First-principles data

HfTiN in Cmmm, -3% biaxial strain in the (100) plane by rSCAN -> density of states within about 0.2 eV of the Fermi energy 0.399 states/eV per atom
RuWNiAl in F-43m by WC -> density of states within about 0.2 eV of the Fermi energy 0.737 states/eV per atom, mean Fermi speed 2.979 10⁵ m/s
NbWS3Se, 2D sheet, uniaxial strain εyy = +1.5%, y in-plane and ⊥ shortest lattice vector by DFT (r2SCAN) -> density of states within about 0.2 eV of the Fermi energy 0.467 states/eV per atom
CoPd3Ni2Si3 in I-4m2, at 12 GPa by DFT (r2SCAN) -> density of states within about 0.2 eV of the Fermi energy 0.588 states/eV per atom
ReWSe2Te2 in P3m1, trigonal by r2SCAN+D3(BJ) -> density of states within about 0.2 eV of the Fermi energy 0.593 states/eV per atom
SnCuNi2 in R3m, rhombohedral, +1% isotropic strain within the (0001) plane by DFT-PBE -> density of states within about 0.2 eV of the Fermi energy 0.515 states/eV per atom
NbGe2Sb in R3m, rhombohedral by DFT-PBEsol -> density of states within about 0.2 eV of the Fermi energy 0.570 states/eV per atom, mean Fermi speed 3.604 10⁵ m/s
V2S5 in P2/m, monoclinic, at p = 3 GPa by r2SCAN+rVV10 -> density of states within about 0.2 eV of the Fermi energy 0.623 states/eV per atom
KP2 in Fd-3m, cubic by DFT-PBEsol (remark: doubtful) -> density of states within about 0.2 eV of the Fermi energy 0.824 states/eV per atom
ThCr2Si2-type Pd2LaAs2 by WC -> density of states within about 0.2 eV of the Fermi energy 0.343 states/eV per atom
ZnCdO2 in P-6m2, hexagonal by DFT-PBEsol -> density of states within about 0.2 eV of the Fermi energy 0.024 states/eV per atom
CuCdO2 in R3m, rhombohedral, +1% strain applied along the [0001] axis by DFT-PBE -> density of states within about 0.2 eV of the Fermi energy 0.805 states/eV per atom, mean Fermi speed 1.847 10⁵ m/s, spin polarisation in the vicinity of the Fermi level -27.80 %, maximum atom-resolved spin moment 0.241 μ_B, elastic strain energy 0.281 meV per atom